Calculated properties

(V_O + F) near the interface of amorphous SiO2 with overlying monoclinic HfO2(001) (0.6 Å into the amorphous SiO2 from interface 1) was studied in DFT (r2SCAN) (remark: one site in one model; shallow levels aren't counted; includes a wider rearrangement of the stack; its depth differs with its charge), where its stable charge state with the Fermi level at the VBM of monoclinic HfO2 equals 1 e and its stable charge state for a Fermi level at the conduction band bottom of monoclinic HfO2 equals -1 e.